We ran LC-ωPBE-D3(BJ)/SMD//B3LYP-D4 on the aqueous cleavage of the Si-O bond of C8H24O4Si4 (SMILES C[Si]1(C)O[Si](C)(C)O[Si:1](C)(C)[O:2][Si](C)(C)O1, between its mapped atoms) by acid hydrolysis with H3O⁺ (3 further explicit waters, etchant at 1 mol/L, associative path) (remark: this method missed its lab check; probably too high, as the hydronium must stay beside the bond) and found that its largest free energy barrier at 25 °C measured from the reactants or any preceding minimum is 98.3 kJ mol⁻¹ and its log₁₀(k_TST/s⁻¹) per bond (25 °C, [etchant] = 1 M) is -4.4.